Simulation summary

HSE06 run on Zr₁₃Re₂Te₁₂ (No. 79), middle one of the dopant pairs (remark: doubtful: it includes the strain energy of another functional's geometry) finished: interaction energy of the pair (negative for attraction) = -0.248 eV
PBEsol run on Sc6Ru4Ir (Imm2) finished: longitudinal speed of sound in a polycrystal = 5.026 km/s, transverse speed of sound in a polycrystal = 2.417 km/s, elastic Debye temperature = 313.2 K
r²SCAN run on Pd₉CuIn₂ (No. 123), neutral antisite copper on the indium sublattice (CuIn), 24-atom supercell finished: mean outward shift of the defect site's first shell of neighbours = -0.038 Å, largest shift of a host atom = 0.060 Å
BEEF-vdW run on InAlAsSb (P3m1), neutral Al-on-As antisite, 36-atom cell (remark: doubtful) finished: net spin moment of the cell = 0.247 μB, largest spin moment on one atom = 0.016 μB
PET-MAD-S 1.6 (machine-learned potential) run on HfPd₂Si₂ (No. 139) (remark: doubtful: the cell is unstable against strain in DFT) finished: bulk modulus = 176 GPa
r²SCAN run on RaAs₃ (No. 12), cesium incorporated on the radium sublattice (CsRa), sublattice concentration 1/8 finished: density of states within about 0.4 eV of the Fermi level = 0.122 states/eV per atom
HSE06 run on Hf₃Zr₅Au₈In₄ (No. 38) finished: energy of formation = -0.55 eV per atom
PBEsol run on InGa₂As₃ (No. 25), neutral antisite arsenic on the indium sublattice (AsIn), 24-atom supercell (remark: doubtful) finished: net spin moment of the cell = 0.183 μB, largest spin moment on one atom = 0.022 μB
PET-OMat-S (machine-learned potential) run on Mn₂FePtNiPd₇ (No. 8) finished: bulk modulus = 152 GPa
r²SCAN run on Y₂Au₃Ge (No. 25) finished: density of states within about 0.4 eV of the Fermi level = 0.429 states/eV per atom
HSE06 run on ZrTiCu, (110) film, about 9 Å thick, with Au for the outermost Cu (remark: doubtful) finished: work function = 3.95 eV
HSE06 run on Ni₂CuAl₄ (112̄0) (No. 160), film 6.9 angstroms in thickness finished: calculated band gap = 0.00 eV